Calculated properties

formula	symmetry	functional	result
Cu₂ZnGeSe₂S₂	No. 31	a calculation of effective masses (r²SCAN on HSE06+D3's structure, without spin-orbit coupling)	splitting between the top two valence bands at the VBM 0.23 eV
Zn₃BeSe₄	No. 215	a calculation of effective masses (r²SCAN on HSE06's structure, without spin-orbit coupling)	splitting between the top two valence bands at the VBM 0.00 eV
CuZn₂GaSe₄	No. 82	a calculation of effective masses (r²SCAN on HSE06's structure, without spin-orbit coupling)	splitting between the top two valence bands at the VBM 0.00 eV
HgP₂	No. 194	r²SCAN	splitting between the top two valence bands at the VBM 0.72 eV
BaCu₂SiS₄	No. 152	a calculation of effective masses (r²SCAN on HSE06's structure, without spin-orbit coupling)	splitting between the top two valence bands at the VBM 0.17 eV
GaNbO₃	No. 12	a calculation of effective masses (r²SCAN on HSE06's structure, without spin-orbit coupling)	splitting between the top two valence bands at the VBM 0.86 eV
strontium tetraborate (SrB₄O₇)	No. 31	a calculation of effective masses (r²SCAN on HSE06's structure, without spin-orbit coupling)	splitting between the top two valence bands at the VBM 0.10 eV
BaZnBe₂O₄	No. 190	a calculation of effective masses (r²SCAN on HSE06's structure, without spin-orbit coupling)	splitting between the top two valence bands at the VBM 0.00 eV
RbAgBi₂O₄	No. 12	r²SCAN	splitting between the top two valence bands at the VBM 1.17 eV
Zn₃₅MnO₃₆	No. 156	r²SCAN	splitting between the top two valence bands at the VBM 0.00 eV; closest approach in energy of the top valence band to the next lower band around the VBM 0.00 eV; abs(Ev↑ − Ev↓) 0.94 eV